DFT results

amorphous Si4O5N2, reaction Si-N + H2O → Si-OH + H-N of one molecule with one Si-N bond, at one 1.75 Å bond picked for a low transition state, with the attacked Si bonded to 2 O and 2 N, and the leaving N to 3 Si at angles of 115° and 129° to the bond; r2SCAN+rVV10 (remark: this method missed its lab check on reaction energies; a learned potential made the glass; the attacked bond doesn't fully break); change in Gibbs free energy on reaction at 1 bar per gaseous species and 25 °C: 0.16 eV; change in Gibbs free energy on reaction at 1 bar per gaseous species and 400 °C: 0.80 eV; change in Gibbs free energy on reaction at 1 bar per gaseous species and 900 °C: 1.62 eV
H⁻ production by DEA to gas-phase SiH<sub>2</sub> with SiH as the neutral fragment; ωB97M-V//ωB97X-D3(BJ) (remark: not checked against measurements); thermochemical threshold E<sub>th</sub>(0 K): 2.52 eV
F⁻ production by DEA to gas-phase BF(NH<sub>3</sub>) with B(NH<sub>3</sub>) as the neutral fragment; r2SCAN-D4//ωB97X-D3(BJ) (remark: not checked against measurements); thermochemical threshold E<sub>th</sub>(0 K): 3.77 eV
breakdown of AlH<sub>2</sub>(CH<sub>2</sub>CHCH<sub>2</sub>) already adsorbed on Al/Rh-terminated RhAl(110) into AlH<sub>2</sub>* and CH<sub>2</sub>CHCH<sub>2</sub>*; optB88-vdW//rev-vdW-DF2 (remark: this method puts whole depositions too far uphill); reaction energy E<sub>rxn</sub>, non-interacting separate adsorbates: -0.11 eV
an O vacancy near the interface of amorphous SiO2 on amorphous InGaZnO4 (model 2), 3.4 Å into the amorphous InGaZnO4 from interface 2; DFT-HSE06 (remark: one site in one model; a metastable level; the glass itself may hold the carrier; this method missed its lab check); (+1/0) charge transition level above the a-InGaZnO<sub>4</sub> VBM: 2.06 eV
nonpolar o-phase (Pbcn) HfO<sub>2</sub> (101) film with 3 layers of metal ions and vacuum on both sides, indexed on a 4.9 × 5.7 × 5.2 Å cell, bare; HSE06 on r2SCAN+rVV10 geometries (remark: not checked against measurements); total energy of the corresponding bulk phase relative to the bulk m-phase (P21/c): 65.5 meV per cation
clean Si(111)-2×2 with adatoms, band of the Si-H stretch of SiH bonded to four Si (one mode per cell) at the reacting site after the step SiH4(g) → SiH3* + H* (at an adatom and the nearest rest atom (bare Si and bare Si)), 1.5 nm² cell; r2SCAN+rVV10 (remark: the product may have lower forms); mean bond length ⟨r⟩ of the stretching bonds: 1.497 Å; Cartesian spring constant between the bonded atoms along the internuclear axis: 15.9 eV/Å²
amorphous In-Ga-Zn oxide (In:Ga:Zn = 5:1:3), O atom (bonded to 3 In; 3.42 Å from the defect) at an O vacancy (charge +2; the missing O was bonded to 2 In and 2 Zn; nearest metals In at 2.4 Å, Zn at 2.5 Å, Zn at 2.5 Å, In at 2.7 Å and Zn at 3.0 Å); DFT-r2SCAN (remark: such values missed their lab check; a learned potential made the glass; the sign means little, as η is near 1); ¹⁷O quadrupolar coupling constant C_Q: 4.09 MHz; asymmetry η<sub>Q</sub> of the quadrupole coupling tensor: 0.90
CCCCC* dissociation into CCCC* and C* on the Si-terminated Mo<sub>3</sub>Si(110) surface; r2SCAN+rVV10//rev-vdW-DF2 (remark: the same calculation in rev-vdW-DF2 missed its lab check; the barrier may be far too high, as the path may not begin at the reactant's lowest pose); activation energy (E<sub>a</sub>) relative to the adsorbed reactant state: 1.58 eV
bare tungsten(110), MoF6 adsorbed on a full inhibitor layer of 3-hexyne (bound by hexyne → C6H9* + ½ H2; 3.4 per nm²), less one molecule per cell,, 1.48 nm² cell; transition-state theory on rev-vdW-DF2//r2SCAN+rVV10 (remark: not checked against measurements; with estimated vibrations); Arrhenius activation energy of molecular desorption at 400 °C: 2.46 eV; log10 of the first-order rate constant for molecular desorption in s⁻¹ at 250 °C: -7.2; log10 of the first-order rate constant for molecular desorption in s⁻¹ at 400 °C: -1.9; log10 of the first-order rate constant for molecular desorption in s⁻¹ at 550 °C: 1.5
bare molybdenum(110), reaction Hf(NMe2)4 → Hf(NMe2)3* + NMe2* (Hf(NMe2)4 = tetrakis(dimethylamido)hafnium) at a full inhibitor layer of trimethoxy(propyl)silane (bound by Si(nPr)(OMe)3 → SiC5H13O2* + CH2O* + ½ H2; 2.0 per nm²), 1.54 nm² cell, gas at 10 Pa; transition-state theory on r2SCAN+rVV10 (remark: not checked against measurements; an unconfirmed saddle; the inhibitors move aside, over an unknown barrier; with estimated vibrations); log10 of the first-order pre-exponential factor for reaction of the adsorbed species in s⁻¹ at 250 °C: 9.0; log10(k/s⁻¹) from the adsorbed state at 250 °C: -3.8
missing O atom with F added, near the boundary of amorphous Al<sub>2</sub>O<sub>3</sub> on amorphous In<sub>3</sub>GaZn<sub>2</sub>O<sub>8</sub>, 1.3 Å into the amorphous Al2O3 from interface 1; DFT-HSE06 (remark: one site in one model); net spin moment, q = +1: 0.00 μB; length of the shortest bond formed by the F atom, with Al, charge state +1: 1.78 Å; IAO charge of the F atom, charge state +1: -0.48 e
dissociative ionization of gaseous AsOF into AsF + O⁺ + 2 e⁻ by electron impact; ωB97M-V//ωB97X-D3(BJ) (remark: not checked against measurements); thermochemical threshold E<sub>th</sub>(0 K): 19.25 eV
amorphous multicomponent oxide with In, Ga and Zn cations in a mole ratio of 2:1:3, In atom (neighbours O at 2.08, 2.12, 2.15, 2.22 and 2.23 Å; nearest metal Ga at 3.13 Å; 4.61 Å from the defect) at an O vacancy (charge +1; the missing O was bonded to 1 Ga and 2 Zn; nearest metals Ga at 1.7 Å, Zn at 2.0 Å, Zn at 2.1 Å, Zn at 3.0 Å and Ga at 3.5 Å); LAK on r2SCAN geometries (remark: a learned potential made the glass; this form is never the stable one in HSE06); N<sub>s</sub>↑ − N<sub>s</sub>↓ in the atom's PAW sphere: 0.002 electrons; on-site p spin magnetisation within the PAW radius: 0.001 electrons; local d spin magnetization in the PAW sphere: 0.001 electrons
gas-phase reaction Zn(triaz)2 → Zn(triaz) + triaz, triaz: 1,3-diisopropyltriazenido; r2SCAN-D4//PBE0-D3(BJ) (remark: not checked against measurements); reaction enthalpy for bond cleavage at 298 K: 330.1 kJ/mol
reaction Rh(acac)(cod)* → Rh(cod)* + acac* on Rh(111) precovered with 10.2 H per nm², 1.57 nm² cell, acac: acetylacetonate, cod: 1,5-cyclooctadiene; harmonic transition-state theory on RPBE//rev-vdW-DF2 (remark: DFT didn't follow the whole path; may be too fast, as any rise to the separated fragments isn't counted; the reactant is unbound in this method, so this means little); log10 k<sub>fwd</sub> (s⁻¹) at 200 °C: 9.6; log10 k<sub>fwd</sub> (s⁻¹) at 300 °C: 10.3; log10 k<sub>fwd</sub> (s⁻¹) at 400 °C: 10.8
L12 ZrRh3 [Pm-3m], (110) top surface, current in that plane and perpendicular to [001], single crystal with fully diffuse surfaces; r2SCAN + a Boltzmann size-effect model (remark: not checked against measurements; its bulk resistivity comes from a calculation that missed its lab check); ρ<sub>film</sub> (5 nm, 295 K): 20.2 μΩ cm; ρ<sub>film</sub> (10 nm, 295 K): 16.1 μΩ cm; ρ<sub>film</sub> (20 nm, 295 K): 13.8 μΩ cm
amorphous SiO2 with 4.1 OH per nm², band of the O-H stretch of weakly hydrogen-bonded OH bonded to Si (2 modes per cell) at the reacting site before the step O-H* + O-HfCl3* → (O)2HfCl2* + HCl (earlier: HfCl4 binds at O-H and loses Cl as HCl), 1.5 nm² cell; r2SCAN+rVV10 (remark: such values missed their lab check in r2SCAN+rVV10; one small patch, and a learned potential made the glass); intensity-weighted band center in the harmonic approximation: 3728 1/cm; harmonic wavenumber after deuteration (H → D): 2715 1/cm
amorphous multicomponent oxide with In, Ga and Zn cations in a mole ratio of 2:1:2, O atom (bonded to 1 In and 3 Zn; 2.37 Å from the defect) at an O vacancy (charge +2; the missing O was bonded to 2 In and 2 Zn; nearest metals Zn at 1.8 Å, In at 2.3 Å, Zn at 2.9 Å, In at 2.9 Å and Zn at 3.2 Å); LAK on r2SCAN geometries (remark: such values missed their lab check; a learned potential made the glass); ¹⁷O quadrupolar coupling constant C_Q: -1.91 MHz
amorphous multicomponent oxide with In, Ga and Zn cations in a mole ratio of 10:1:1, In atom (bonded to 5 O; 3.08 Å from the defect) at interstitial H (charge -1; as a hydroxyl; nearest metals Ga at 2.4 Å, In at 2.8 Å, In at 3.0 Å, In at 3.1 Å and In at 3.1 Å); DFT-r2SCAN (remark: not checked against measurements; a learned potential made the glass; metals trap two of the electrons, and in HSE06 such forms are almost never as stable as charge +1; includes a lasting rearrangement of the glass; without the cell's charged background, about 0.2 eV higher per unit of positive charge; with the core hole its sign may differ); initial-state In 1s core-level binding energy shift relative to the In average in the defect-free film: 0.20 eV; initial-state ΔBE(In 1s) vs. the same atom without the defect: -0.01 eV
gas-phase dissociation Ru(Me-amd)(CO)2⁺ → Ru(CO)2⁺ + Me-amd, Me-amd: N,N'-dimethylacetamidinato; ωB97M-V//ωB97X-D3(BJ) (remark: not checked against measurements; a ground state's spin is unsure); dissociation energy at 0 K: 4.19 eV
amorphous SiO2 on β-Ga2O3(-201), Si atom (bonded to 4 O at 1.60 to 1.63 Å; 6.0 Å into the amorphous SiO2 from the interface) in a stack; PBEsol ΔSCF on HSE06 geometries (remark: atoms' shifts narrowly missed their lab check; one small model of the interface; the frozen core made Si's shifts 12% too large in test molecules); ΔBE(Si 2p) vs. the amorphous SiO<sub>2</sub> interior mean: -0.10 eV; initial-state contribution to the Si 2p core-level shift relative to the mean line inside the amorphous SiO<sub>2</sub>: -0.13 eV; final-state part of the Si 2p CLS (vs. a-SiO<sub>2</sub> interior mean): 0.03 eV
quartz-type germanium oxide, Si<sub>i</sub> defect, with the pure elements as reservoirs; DFT-HSE06 (remark: a lower state may be missing; the guest may have taken a host atom's site; not checked against measurements); formation energy with the Fermi level at midgap: -1.24 eV; defect charge state q (E<sub>F</sub> at midgap): 2 e; charge-state +4 formation energy (E<sub>F</sub> at the VB maximum): -10.48 eV; charge-state +2 formation energy (E<sub>F</sub> at the VB maximum): -7.09 eV
zinc blende GaN with Zn on 16.7% of the cation sites and Si on 16.7% of the cation sites, stress-free, one quasi-random Ga32Zn8Si8N48 cell; r2SCAN+rVV10 (remark: not checked against measurements); a: 4.445 Å
solid Hf(C5Me5)(BH4)2Cl, molecular crystal, space group P21/c, 4 formula units per primitive cell, hypothetical packing copied from the Zr analogue; PBE0-D4//rev-vdW-DF2 (remark: the same calculation in rev-vdW-DF2 missed its lab check on differences between like compounds); sublimation energy at 0 K without ZPE: 91.3 kJ/mol; subl. enthalpy (298 K, ΔE<sub>static</sub> − 2RT approximation): 86.3 kJ/mol; DFT-D4 dispersion term in the electronic sublimation energy: 92.9 kJ/mol
gas-phase reaction SnMe2(NH2)2 → SnMe(NH2)2 + Me; a collision-limit estimate on ωB97M(2)//PBE0-D3(BJ) (remark: not checked against measurements); log10 k<sub>∞</sub> (s⁻¹), upper bound, 200 °C: -12.8; log10 k<sub>∞</sub> (s⁻¹), upper bound, 300 °C: -7.3; log10 k<sub>∞</sub> (s⁻¹), upper bound, 400 °C: -3.4
InGaZnO<sub>4</sub> in a low-density amorphous state at 5.53 g/cm³, O atom (bonded to 3 In and 1 Zn; 2.88 Å from the defect) at an O vacancy holding one H (charge -1; as H on metal; the missing O was bonded to 3 In and 1 Ga; nearest metals Ga at 2.0 Å, In at 2.2 Å, In at 2.3 Å, In at 2.7 Å and In at 3.0 Å); DFT-r2SCAN (remark: such values missed their lab check; a learned potential made the glass; metals trap two of the electrons, and in HSE06 such forms are almost never as stable as charge +1); ¹⁷O quadrupolar coupling constant C_Q: 1.46 MHz; asymmetry η<sub>Q</sub> of the quadrupole coupling tensor: 0.67
Mo(C<sub>6</sub>H<sub>6</sub>)(NH<sub>3</sub>)* decomposition to Mo(C<sub>6</sub>H<sub>6</sub>)(NH<sub>2</sub>)* + H* over Mo/N-terminated β-Mo<sub>2</sub>N(001); RPBE//rev-vdW-DF2 (remark: close to its periodic image, so may depend on the cell's size); activation energy (E<sub>a</sub>) relative to the adsorbed reactant state: 1.10 eV
5-atom Ru cluster on the bare m-ZrO<sub>2</sub>(-111) surface, unreacted with the surface; DFT-PBEsol (remark: the same calculation in r2SCAN+rVV10 missed its lab check); energy of the heaped or upright form less the flat-lying form: -1.25 eV
one added water molecule (whole or as two hydroxyls) in amorphous In-Ga oxide (In:Ga = 1:1), at a site beside a void where it rests at charge 0 as two hydroxyls, with O bonded to In at 2.13 Å, In at 2.21 Å, and O bonded to In at 2.13 Å, In at 2.14 Å, Fermi level at the conduction band minimum, against water vapour; HISS (remark: a learned potential made the glass; not checked against measurements, and a related check on crystals missed; without dispersion; one site in one model); energy required to form the defect in charge state 0: -0.76 eV
rutile cell of 8 TiO<sub>2</sub> formula units with substitution of 1 Sc for Ti and 1 Cl for O, lowest arrangement found, stress-free, space group Cm; HSE06 on r2SCAN+rVV10 geometries (remark: not checked against measurements); theoretical E<sub>gap</sub>: 3.5 eV
amorphous multicomponent oxide with In, Ga and Zn cations in a mole ratio of 1:3:2, O atom (bonded to 2 In, 1 Ga and 1 Zn; to 1 In, 1 Ga and 1 Zn without the defect; 2.40 Å from the defect) at an O vacancy (charge 0; the missing O was bonded to 1 In and 3 Ga; nearest metals Ga at 1.4 Å, Ga at 1.5 Å, Ga at 2.4 Å, In at 2.4 Å and Ga at 3.2 Å); DFT-r2SCAN (remark: not checked against measurements; a learned potential made the glass; with the core hole its sign may differ); initial-state O 1s core-level binding energy shift relative to the O average in the defect-free film: 0.16 eV; initial-state ΔBE(O 1s) vs. the same atom without the defect: 0.42 eV